Calculated properties

Na3Ta7N12 (C2/m) by DFT-r2SCAN → computed band gap 0.00 eV
Th2SiC (R-3m) by r²SCAN+rVV10 → density 9.11 g/cm³, energy above competing phases 129 meV/atom, cohesive energy 6.77 eV/atom, states at Fermi level 0.34 per eV per atom
TiW7 (P4/mmm) by DFT-r2SCAN → bulk modulus 291 GPa
CuZn3AlSe2S3 (C222), As on Se's site by the study of a defect (r²SCAN, against HSE06's band edges, with one trapped carrier's self-interaction removed) → defect's formation energy in mid-gap, under the growth that favours it 0.54 eV
BeMoO4 (I-4) by r²SCAN+rVV10 → bulk modulus 8 GPa
monoclinic Sm2Ti2O7 by DFT-r2SCAN → volume 12.1 Å³ per atom
Sr2Ta2O7 (Fd-3m) by DFT-r2SCAN → magnetic moment 0.00 μB per atom
K23Bi8CuCl48 (P1) by HSEsol → computed band gap 4.08 eV